Simulation summary

When neutral antisite Ga on the Al sublattice in AlGaRu4Sc2 (space group P4/mmm) (pure-element reservoirs, 32-atom supercell) is calculated with r²SCAN, the defect formation enthalpy ΔH_f is 0.56 eV.

When a neutral Zr-site vacancy (site 4 of 4) in CN4NbZr4 (space group R3m) (pure-element reservoirs, 30-atom supercell) is calculated with GGA-PBEsol (remark: doubtful: it relaxed to a cell whose proportions differ from the given one's by over 8%), the defect formation enthalpy ΔH_f is 5.73 eV.

We ran HSE on a neutral Si-site vacancy in ordered Ge0.2Si0.8O2 (space group F222) (pure-element reservoirs, 30-atom supercell) (remark: doubtful: two programs disagree under PBEsol) and found that its defect formation enthalpy ΔH_f is 13.99 eV.

We ran HSE on a neutral C interstitial in Hf5ZrN6 (space group Cm) (36-atom cell, from the pure elements) (remark: doubtful: it includes the strain energy of another functional's geometry) and found that its defect formation enthalpy ΔH_f is 4.81 eV.

When a neutral Nb-site vacancy in NbRb3Se3Te (space group R3m) (pure-element reservoirs, 32-atom supercell) is calculated with GGA-PBEsol, the defect formation enthalpy ΔH_f is 3.36 eV.

We ran GGA-PBEsol on a neutral Se-site vacancy (next to 1 Al, 2 Cr and 1 Zn) in AlCr3Se8Zn2 (space group R-3m) (pure-element reservoirs, 28-atom supercell) and found that its defect formation enthalpy ΔH_f is 3.17 eV.

When a neutral Te-site vacancy (5-fold site) in BaCaTe3Zn (space group Cmcm) (pure-element reservoirs, 36-atom supercell) is calculated with r²SCAN, the defect formation enthalpy ΔH_f is 2.81 eV.

We ran BLYP on a neutral Fe interstitial in CaRuFeP2 (space group I-4m2) (25-atom cell, from the pure elements) (remark: doubtful: it includes the strain energy of another functional's geometry) and found that its defect formation enthalpy ΔH_f is 3.82 eV.

We ran rev-vdW-DF2 on a neutral Ga vacancy (next to 1 Ga and 3 Se) in Ga2TeSe (space group P-6m2) (32-atom cell, from the pure elements) and found that its defect formation enthalpy ΔH_f is 2.41 eV.

When a neutral W-site vacancy in MnO4W (space group Cmcm) (pure-element reservoirs, 36-atom supercell) is calculated with optPBE-vdW (remark: not the ground state; doubtful: it includes the strain energy of another functional's geometry), the defect formation enthalpy ΔH_f is 9.02 eV.

When neutral antisite Sn on the In sublattice in In3PtSn2Sr3 (space group P31m) (pure-element reservoirs, 27-atom supercell) is calculated with r²SCAN (remark: doubtful), the defect formation enthalpy ΔH_f is 0.08 eV.

We ran optB88-vdW on a neutral Zr vacancy in ScAgZrS4 (space group Imma) (28-atom cell, from the pure elements) (remark: doubtful: it includes the strain energy of another functional's geometry) and found that its defect formation enthalpy ΔH_f is 8.50 eV.

We ran WC on a neutral Ge vacancy in Cs2GeSe4 (space group P-1) (28-atom cell, from the pure elements) (remark: doubtful: it includes the strain energy of another functional's geometry) and found that its defect formation enthalpy ΔH_f is 1.89 eV.

When neutral antisite Al on the In sublattice (site 1 of 3) in AlAs6In5 (space group R3) (pure-element reservoirs, 24-atom supercell) is calculated with LDA (remark: doubtful: it includes the strain energy of another functional's geometry), the defect formation enthalpy ΔH_f is -0.41 eV.

When a neutral Sb-site vacancy in Mg3Pd4Sb (space group R-3m) (pure-element reservoirs, 32-atom supercell) is calculated with HSE (remark: doubtful: it includes the strain energy of another functional's geometry), the defect formation enthalpy ΔH_f is 2.52 eV.

We ran r2SCAN+D3(BJ) on neutral antisite Cd on the Te sublattice (site 4 of 6) in ordered CdSe0.25Te0.75 (space group Pm) (pure-element reservoirs, 32-atom supercell) and found that its defect formation enthalpy ΔH_f is 3.01 eV.